Simulation summary

Crystal	Case	Functional	Shortest bond from adsorbate F to surface Hf [Å]	Shortest bond from adsorbate B to surface O [Å]	Largest-magnitude change in B-F bond length on adsorption (signed) [Å]
BF3 on clean monoclinic HfO2(-111)	not dissociated, surface concentration 0.76E14 cm-2	r2SCAN+rVV10	2.23	1.41	0.195